DFT results

formula, symmetry, system, method, remark, hopping barrier for (001) biaxial strain of +2% [eV]
hcp Co, P63/mmc, "F migration by the interstitial mechanism, path: the lowest for long-range travel", RPBE, a rival form or path lies close; it may have changed its form; this method missed its lab check, 0.539